First-principles data

1. AlCo2Mo (Fm-3m), +1.5% [001] uniaxial strain: DFT-LDA magnetic moment 0.42 μB/atom
2. TlLiBr2 (P4/mmm): HSE06@PBE calculated minimum vertical band gap 2.846 eV
3. Hf3ZrSi4 (Pmm2): PET-OMAD-S (machine-learned potential) (remark: without LO-TO splitting) highest Γ-point phonon frequency 359 cm^-1
4. gallium(II) sulfide, sheet: HSE06@PBE calculated energy gap 3.26 eV
5. Sn3Ge (P-4m2), under biaxial strain of -2.4% in the (001) plane: r2SCAN meta-GGA volume 31.2 Å³/atom
6. Co7Pd3 (P3m1), +0.5% uniaxial strain along [1-100]: DFT (PBE) magnetic moment 1.31 μB/atom
7. Cu7InO4 (C2/m), +2.25% biaxial strain in (001), no Poisson relaxation: HSE03 calculated energy gap 1.23 eV
8. Ge2N2O (I4/mmm), at 4.5 GPa: WC DOS near E_F (about ±0.2 eV) 0.124 states/eV per atom